Calculated properties

Task: estimate the PBE result for Mg2Ni2H (P4/mmm).
Answer: E_f -0.18 eV/atom

Q: What does r2SCAN give for WNiP (Pnma)?
A: The net magnetic moment μ is 0.00 μB/atom.

Q: What does r2SCAN give for Ni3GeH (Pm-3m)?
A: The E_f is -0.18 eV/atom.

Q: What does r²SCAN+U give for CaMoF6 (P-1) (remark: the magnetic order is undecided)?
A: The net magnetic moment μ is 0.25 μB/atom.

Task: estimate the r²SCAN+U result for iron trichloride (C2/m).
Answer: mass per unit volume 2.15 g cm⁻³ and decomposition energy (negative if stable) 77 meV atom⁻¹
Experimentally, FeCl3 (R-3) has a density of 2.898 g/cm³ (298 K).

Q: What does r2SCAN give for elpasolite Rb2NaAlF6?
A: The mass per unit volume is 3.93 g cm⁻³, the decomposition energy (negative if stable) is -46 meV atom⁻¹ and the E_coh is 4.60 eV/atom.

Q: What does r²SCAN+U give for Ac2MnFeO6 (P-1)?
A: The E_f is -2.89 eV/atom.

Q: What does HSE06 give for aluminium tetraoxycarbide (Cmc21)?
A: The calculated bandgap is 4.71 eV.

Q: What does HSE06 give for TlCuHgTe2 (Pnma)?
A: The calculated bandgap is 0.62 eV.

Q: What does r2SCAN give for Rb3NiO3 (Amm2)?
A: The cell volume per atom is 20.8 Å³/atom.

Q: What does PBE give for NiHfTaO6 (P42nm)?
A: The E_f is -2.37 eV/atom.

Task: estimate the r²SCAN+U result for FePdF5 (C2).
Answer: calculated bandgap 1.81 eV